Calculated properties

Task: estimate the r2SCAN+rVV10 result for K2CaHfSe4 [P2/m].
Answer: net spin moment 0.00 μB per atom

Q: What does r2SCAN give for Ca2MgFeSn2 [P4/nmm]?
A: The net spin moment is 0.00 μB per atom.

Q: What does rev-vdW-DF2 give for Ag2TiBr6 [C2/m]?
A: The net spin moment is 0.00 μB per atom.

Q: What does HSE06 give for RbIO3 [R3m]?
A: The net spin moment is 0.00 μB per atom.

Task: estimate the r2SCAN result for Ti7Ru2B2 [Cmmm].
Answer: net spin moment 0.00 μB per atom

Q: What does r2SCAN+U give for Ni5Te2O12 [R3]?
A: The net spin moment is 0.00 μB per atom.

Task: estimate the r2SCAN result for Rb3CrS4 [Ccc2].
Answer: net spin moment 0.00 μB per atom

Q: What does r2SCAN+U give for ZnMn(CO3)2 [R-3]?
A: The net spin moment is 0.00 μB per atom.